Calculated properties

With r²SCAN+rVV10, we obtain for KInPu₂Cl₈ (P2/m) a nearest-neighbour bond length d(Pu–Cl) of 2.84 Å, a nearest-neighbour bond length d(K–Cl) of 3.14 Å and a nearest-neighbour bond length d(In–Cl) of 3.16 Å.